DFT results

With HSE06, we obtain for the O interstitial at SiO₂/4H-SiC interfaces on the two polar faces (0.4 Å into the amorphous SiO2 from interface 2, the C face, (000-1), of 4H-SiC against SiO2, bonded to 1 C + 1 Si at charge +1, bonded to 3 Si at charge -2) (remark: one site in one model; a metastable level; this method missed its lab check) a transition level above valence band of 4H-SiC (-1/-2) of 2.73 eV, a transition level below conduction band of 4H-SiC (-1/-2) of 0.40 eV, a transition level above valence band of amorphous SiO2 (-1/-2) of 5.06 eV and a transition level below conduction band of amorphous SiO2 (-1/-2) of 2.41 eV.